## the reaction Mo((CH3)3CN)2(N(CH3)2)2* → Mo((CH3)3CN)2(N(CH3)2)* + N(CH3)2* on Mo(110) precovered with 5.7 CH3 per nm², 1.75 nm² cell
harmonic transition-state theory on RPBE//rev-vdW-DF2 results
remark: the saddle has no imaginary mode on a rigid slab; getting through the layer probably has a higher barrier; may be too fast, as any rise to the separated fragments isn't counted
common logarithm of the reaction probability per surface collision from the gas phase at 300 °C, layer blocking not included: -56.6

## reaction Rh(C2H4)2(acac)* → Rh(C2H4)(acac)* + C2H4* on Rh(111) precovered with 10.2 Si per nm², 1.57 nm² cell, acac: acetylacetonate
optB88-vdW//rev-vdW-DF2 results
remark: the same calculation in rev-vdW-DF2 missed its lab check on clean surfaces' barriers; the surface itself rearranges; a bond is so stretched that an adsorbate may be little more than its pieces; an adsorbed state may be short-lived; no saddle was found on the path; further bonds break past the saddle
ΔE_max of the proposed path vs. adsorbed reactant: 0.55 eV

## MoS2, struck Mo lattice atom, 2H polytype, bonded to 6 S, 150-atom cell at 0 K, at r2SCAN+rVV10's lattice, kicked about 3° off the line of one of its bonds, away from that neighbour, 42° from pointing at a bonded neighbour, 47° from the c axis, on a line that passes 1.3 Å from the S atom 3.8 Å ahead, one trajectory after a recoil of 27.1 eV
r2SCAN molecular dynamics results
E_kin of the PKA at 70.64 fs: 4.51 eV
E_kin of the PKA at 102.08 fs: 3.33 eV
E_kin of the PKA at 153.01 fs: 0.35 eV
E_kin of the PKA at 230.19 fs: 1.19 eV
E_kin of the PKA at 340.29 fs: 0.21 eV
E_kin of the PKA at 509.79 fs: 0.05 eV

## an extra Pd atom in amorphous ZrB2, relaxed from the largest voids, mean over sites
RPBE on r2SCAN geometries results
remark: the same calculation in r2SCAN missed its lab check; a learned potential made the glass; single hops understate the barrier to diffusion
smallest single-jump activation barrier: 2.03 eV
E_sol at the saddle point of the easiest hop, referenced to bulk Pd: 1.67 eV

## (101)[010] symmetric tilt grain boundary in C11b MoSi2, pulled along its normal at 0 K with the lateral lattice held, 30-site bicrystal 3.2 Å across at its narrowest with boundaries 15 Å apart, 450 eV cutoff, strain counted from the clean bicrystal's length, tension positive
r2SCAN meta-GGA results
stress along the loading direction at 0% strain: 0.1 GPa
stress along the loading direction at 3% strain: 12.3 GPa
stress along the loading direction at 6% strain: 22.4 GPa
stress along the loading direction at 9% strain: 30.3 GPa
stress along the loading direction at 12% strain: 36.2 GPa
stress along the loading direction at 15% strain: 40.1 GPa

## wurtzite AlN, complex of a zirconium-for-aluminum substitution and a hafnium-for-aluminum substitution, charge +1, spin 1/2, about C1 symmetry, nucleus: Hf with 4 N at 2.03 to 2.08 Å, part of the defect, 3.05 Å from the atom with the most spin
r2SCAN on HSE06 geometries results
spin density integrated over the atom's Voronoi cell: 0.256 electrons

## bare monoclinic HfO2(001), W atom (bonded to 6 F, and to O of the surface) of intact adsorbed WF6, coverage 0.95 per nm²
r2SCAN ΔSCF on r2SCAN+rVV10 geometries results
remark: not checked against measurements; the surface is metastable, as it has a lower form; at best metastable, as a reacted form is lower; a bond of the surface opens; less sure for a transition metal in a compound
initial-state part of BE(W 4f7/2) − BE(4f7/2 of W bonded to 6 F in WF6 gas): -0.54 eV

## TiSi (#62), aluminum diffusion via vacancies, on Si's site, paired with a vacancy of Si, axes b < c < a
optB86b-vdW on r2SCAN geometries results
remark: not checked against measurements; activation energies built on it missed their lab check
diffusion barrier along [100]: 2.82 eV
upper limit on the migration energy for diffusion in all three dimensions: 2.93 eV
peak energy of the highest impurity–vacancy exchange step, measured from the most strongly bound impurity–vacancy pair: 2.82 eV